First-principles data

Q: What does r²SCAN give for Y3CaH6 (R-3m)?
A: The B0 is 61 GPa.

Q: What does r2SCAN+rVV10 give for MoSeS (P-3m1)?
A: The B0 is 51 GPa.